First-principles data

Crystal & Space group & Method & HfW$_{2}$Sn–HfTa$_{2}$Sn mixing energy (P21/m endmembers as reference) [meV/atom] \\
\hline
Hf$_{2}$Ta$_{3}$WSn$_{2}$ & Pm, No. 6 & PET-OMat-S (machine-learned potential) & -27.68 \\